Simulation summary

low-density amorphous InGaZnO₄ (5.53 g/cm³), Ga atom (neighbours O at 1.84, 1.87 and 1.87 Å; H at 1.56 Å; nearest metal Zn at 3.14 Å; 1.56 Å from the defect) at an O vacancy holding one H (charge -1; as H on metal; the missing O was bonded to 1 In and 2 Ga; nearest metals Ga at 1.6 Å, In at 2.3 Å, Ga at 2.6 Å, Zn at 3.5 Å and Ga at 3.5 Å) by HSE06 on r²SCAN geometries (remark: such values missed their lab check; a learned potential made the glass; metals trap two of the electrons, and in HSE06 such forms are almost never as stable as charge +1; includes a lasting rearrangement of the glass) → NQCC C_Q for Ga-71 -20.8 MHz, η (EFG) 0.65
In-Ga-Zn oxide (amorphous, 2:1:1 metal atomic ratio), Ga atom (bonded to 4 O at 1.82 to 1.89 Å), quenched sample no. 4, free of defects by DFT-r2SCAN (remark: such values missed their lab check; a learned potential made the glass) → NQCC C_Q for Ga-71 8.5 MHz, η (EFG) 0.37
amorphous Ga₂O₃ (a-Ga₂O₃), Ga atom (bonded to 5 O at 1.89 to 2.01 Å), quenched sample no. 1, free of defects by r²SCAN with semicore states (remark: such values missed their lab check; a learned potential made the glass) → NQCC C_Q for Ga-71 12.5 MHz
In-Ga-Zn oxide (amorphous, 1:3:6 metal atomic ratio), Ga atom (bonded to 4 O; 2.83 Å from the defect) at interstitial H (charge -1; as a hydroxyl; nearest metals Zn at 2.5 Å, Zn at 2.6 Å, Zn at 2.7 Å, Ga at 2.8 Å and Ga at 2.8 Å) by HSE06 on r²SCAN geometries (remark: such values missed their lab check; a learned potential made the glass; metals trap two of the electrons, and in HSE06 such forms are almost never as stable as charge +1) → NQCC C_Q for Ga-71 11.8 MHz
amorphous oxide of In and Ga in the atomic ratio 3:1, Ga atom (neighbours O at 1.81, 1.84 and 1.85 Å; H at 1.58 Å; nearest metal In at 3.01 Å; 1.58 Å from the defect) at an O vacancy holding two H (charge +2; as one H on metal and a hydroxyl; the missing O was bonded to 1 In and 2 Ga; nearest metals Ga at 1.7 Å, Ga at 2.2 Å, In at 2.4 Å, In at 3.2 Å and Ga at 3.4 Å) by DFT-r2SCAN (remark: such values missed their lab check; a learned potential made the glass; includes a lasting rearrangement of the glass) → NQCC C_Q for Ga-71 -11.6 MHz, η (EFG) 0.81
amorphous In-Ga-Zn oxide (In:Ga:Zn = 1:2:1), Ga atom (bonded to 5 O; 2.92 Å from the defect) at interstitial H (charge -1; as H on metal; nearest metals Zn at 1.7 Å, Ga at 1.9 Å, Zn at 2.6 Å, Ga at 2.9 Å and In at 3.0 Å) by LAK on r²SCAN geometries (remark: such values missed their lab check; a learned potential made the glass; usually not the lowest form at this charge; includes a lasting rearrangement of the glass) → NQCC C_Q for Ga-71 15.3 MHz
amorphous In-Ga-Zn oxide (In:Ga:Zn = 2:1:3), Ga atom (bonded to 4 O at 1.77 to 1.90 Å), defect-free, quenched sample 2 by DFT-r2SCAN (remark: such values missed their lab check; a learned potential made the glass) → NQCC C_Q for Ga-71 -15.0 MHz, η (EFG) 0.62
In-Ga-Zn oxide (amorphous, 2:1:2 metal atomic ratio), Ga atom (bonded to 5 O at 1.80 to 2.20 Å), quenched sample no. 2, free of defects by HSE06 on r²SCAN geometries (remark: such values missed their lab check; a learned potential made the glass; the sign means little, as η is near 1) → NQCC C_Q for Ga-71 28.1 MHz
amorphous In-Ga-Zn oxide (In:Ga:Zn = 1:4:1), Ga atom (bonded to 4 O at 1.80 to 1.94 Å), defect-free, quenched sample 2 by HSE06 on r²SCAN geometries (remark: such values missed their lab check; a learned potential made the glass; the sign means little, as η is near 1) → NQCC C_Q for Ga-71 23.5 MHz
In-Ga-Zn oxide (amorphous, 4:2:3 metal atomic ratio), Ga atom (bonded to 4 O; 3.57 Å from the defect) at an O vacancy (charge +2; the missing O was bonded to 1 Ga and 2 Zn; nearest metals Zn at 2.0 Å, Ga at 2.1 Å, Zn at 2.3 Å, In at 3.5 Å and Ga at 3.6 Å) by DFT-r2SCAN (remark: such values missed their lab check; a learned potential made the glass) → NQCC C_Q for Ga-71 19.3 MHz, η (EFG) 0.77
amorphous Ga-Zn oxide (Ga:Zn = 1:5), Ga atom (neighbours O at 1.82, 1.84, 1.88 and 1.89 Å; nearest metal Zn at 3.05 Å; 2.28 Å from the defect) at interstitial H (charge +1; as a hydroxyl; nearest metals Ga at 2.3 Å, Zn at 2.6 Å, Ga at 2.7 Å, Zn at 2.9 Å and Zn at 3.1 Å) by LAK on r²SCAN geometries (remark: such values missed their lab check; a learned potential made the glass) → NQCC C_Q for Ga-71 17.8 MHz, η (EFG) 0.43
In-Ga-Zn oxide (amorphous, 1:1:2 metal atomic ratio), Ga atom (bonded to 4 O; 2.84 Å from the defect) at interstitial H (charge -1; as a hydroxyl; nearest metals Zn at 2.3 Å, Zn at 2.4 Å, In at 2.5 Å, Ga at 2.6 Å and Ga at 2.8 Å) by DFT-r2SCAN (remark: such values missed their lab check; a learned potential made the glass; it may ionize in a larger cell; metals trap two of the electrons, and in HSE06 such forms are almost never as stable as charge +1) → NQCC C_Q for Ga-71 15.9 MHz, η (EFG) 0.65